First-principles data

[r²SCAN+rVV10] CrCe3Rb3Se8 (R-3m, No. 166): centroid of the occupied Cr 3d PDOS (EF = 0) = -2.28 eV, occupation n_4p per Se atom = 4.7, centroid of the occupied Se 4p PDOS (EF = 0) = -2.29 eV
[DFT (r2SCAN)] Sr2Rh2P (C2/c): absorption cross section per particle volume (C_abs/V) for a small sphere immersed in water, 400 to 700 nm = 19 μm²/μm³, absorption cross section per particle volume (C_abs/V) for a small sphere immersed in water, 700 to 1350 nm = 3.9 μm²/μm³